First-principles data

Sc2Pd2Sn in P4/mbm, #127 by MS0 → density of electronic states g(E) within roughly 0.4 eV on either side of the Fermi level 0.507 states/eV per atom
Ta2TeSe2 in Pm by SOGGA → density of electronic states g(E) within roughly 0.4 eV on either side of the Fermi level 0.403 states/eV per atom